DFT results

Crystal; Case; Functional; Remark; Result
wet-etch reaction in which liquid water breaks the Si-Si bond of silicon modeled as a SiH2(SiH3)-SiH3 cluster; 2 additional explicit water molecules, pure water, direct pathway without an adduct; r2SCAN-D4/SMD//B3LYP-D4; "this method missed its lab check; the change with temperature is unreliable"; "common logarithm of the transition-state theory (TST) rate per bond per second in pure water at 80 °C -9.6; common logarithm of the transition-state theory (TST) rate per bond per second in pure water at 160 °C -6.9"
individual Os atom on the (111) surface of Cu; -; r2SCAN+rVV10; -; "closest Cu separation at the energetically most favourable adsorption site 2.35 angstrom; had at the global-minimum site (zero at the clean surface's outermost atom) 1.78 angstrom; Bader charge q in the most favorable site -0.15 e; adatom spin moment magnitude (Hirshfeld) at the preferred adsorption site 2.58 Bohr magnetons; energy in the hcp hollow less that in the fcc hollow 0.016 eV"
an extra Ru atom in amorphous La2Hf2O7; charge 0, mean over cells; DFT (r2SCAN); "not checked against measurements; a learned potential made the glass"; Em for migration 10 Å away from the lowest-energy site 2.46 eV
a shorted capacitor of wurtzite AlN (0001) between Pd(001) electrodes; 8 cation planes thick, fcc Pd strained to fit the film, abrupt single-domain model; PBEsol on r2SCAN+rVV10 geometries; "the same calculation in r2SCAN+rVV10 missed its lab check; includes any change in the interface's bonding"; change in electron barrier height on polarisation reversal (pointing away from the electrode minus towards it) 0.45 eV
amorphous In-Ga-Zn oxide (In:Ga:Zn = 4:1:1); "In atom (neighbours O at 2.03, 2.08, 2.08 and 2.08 Å; nearest metal Zn at 3.02 Å; 2.51 Å from the defect) at an O vacancy with one H 4.0 Å away (charge 0; as H on metal; the missing O was bonded to 3 In and 1 Ga; the metals nearest to the vacant site are In at 1.8 Å, In at 1.9 Å, In at 2.5 Å, In at 3.3 Å and In at 3.4 Å)"; DFT (r2SCAN); "a learned potential made the glass; it may ionize in a larger cell; this form is never the stable one in HSE06"; "l = 0 component of the spin population in the atom's PAW augmentation sphere 0.002 electrons; p-electron spin moment of the atom within its PAW sphere -0.001 electrons; spin-up minus spin-down d occupation in the atom's PAW sphere 0.000 electrons"
baddeleyite-type (P21/c) Hf0.5Zr0.5O2 with Mg substituting 3.12% of the cations, dopant-compensating vacancies on 1.56% of the O sites and additional uncompensated vacancies on 1.56% of the O sites; stress-free, Zr16Hf15MgO62 SQS supercell, one configuration; DFT (r2SCAN); not checked against measurements; "pseudocubic lattice parameter, shortest axis 5.136 angstrom; intermediate edge length of the pseudocubic cell 5.191 angstrom; longest pseudocubic axis 5.307 angstrom"
Ge(001)-(2×1) with all other surface sites capped by H; "reaction SiCl4(g) → SiCl3* + Cl* (dissociative adsorption; SiCl3 goes to the Ge atom and Cl to the Sn atom) at neighbouring atoms of two dimers in one row (bare Ge and bare Sn), 2.56 nm² surface cell"; transition-state theory on RPBE//r2SCAN+rVV10; "r2SCAN+rVV10 missed its lab check on barriers; a lower path may exist"; "decadic logarithm of the rate per available site in 1/s, from the gas phase over the barrier, at 1 Torr and 300 °C -6.8; decadic logarithm of the rate per available site in 1/s, from the gas phase over the barrier, at 1 Torr and 400 °C -5.6; decadic logarithm of the rate per available site in 1/s, from the gas phase over the barrier, at 1 Torr and 500 °C -4.6"
indium zinc oxide (amorphous, 1 In per 5 Zn); O atom (bonded to 1 In and 3 Zn at 1.99 to 2.12 Å), pristine, quenched model 3; LAK on r2SCAN geometries; "such values missed their lab check; a learned potential made the glass"; electric quadrupole coupling constant C_Q of the O-17 nucleus 2.11 MHz
individual iridium atom on otherwise adsorbate-free W2N(001) with a tetragonal β-Mo2N-type lattice; -; transition-state theory on RPBE with rev-vdW-DF2's prefactor; "the same calculation in r2SCAN+rVV10 missed its lab check on barriers; the adatom is only metastable, as it can enter the surface; the adatom is metastable, as it's lower once it enters or rearranges the surface; the surface is metastable, as it has a lower form"; "Γ_hop per path in the easiest direction at 25 °C 2.7e-14 s⁻¹; Γ_hop per path in the easiest direction at 100 °C 3.9e-09 s⁻¹; Γ_hop per path in the easiest direction at 250 °C 0.0030 s⁻¹; Γ_hop per path in the easiest direction at 400 °C 5.5 s⁻¹"
clean Al(111); ordered monolayer of the phosphonic acid C6H2F5O3P (R-PO(OH)2 → RPO3H* + ½ H2, R = pentafluorophenyl), grafting density 4.15 molecules/nm², 2 per simulation cell; optB88-vdW on rev-vdW-DF2 geometries; "not checked against measurements; noisy by about 0.05 eV"; work function of the surface without the monolayer 4.21 eV
sinoite (disilicon dinitride oxide); Al-P pair (Al(Si)–P(Si)), charge -1, spin 1/2, about C1 symmetry, nucleus: Si with 1 O at 1.62 Å and 3 N at 1.70 to 1.72 Å, 3.03 Å from the atom with the most spin; hybrid DFT (HSE06); this charge is never the stable one; "spin-up minus spin-down electron count in the atom's Voronoi cell 0.011 electrons; local s-channel spin population (PAW-sphere projection) -0.001 electrons; atomic p spin population ρp (PAW sphere) 0.002 electrons; atomic d spin population ρd (PAW sphere) 0.004 electrons"
a-Al2O3/(-201) β-Ga2O3 heterostructure; "Al atom (bonded to 3 O at 1.79 to 1.93 Å; 1.7 Å from the defect's centre; 2.5 Å into the amorphous Al2O3 from the interface) at an O vacancy (charge 0; 1.9 Å into the amorphous Al2O3 from the interface) in a stack"; HSE06 ΔSCF; "atoms' shifts narrowly missed their lab check; one small model of the interface; the glass has partly ordered; the frozen core made Al's shifts 12% off in test molecules"; change in the same atom's Al 2p binding energy on introducing the defect -0.83 eV